DFT results

Calculations on monoclinic K2CdThTe2S2 (P2/m) with PBEsol (remark: doubtful: the cell and its end members may not have kept one structure) yield an enthalpy of mixing ΔH_mix from the P2/m end members K2CdThTe4 and K2CdThS4 of -10.22 meV per atom.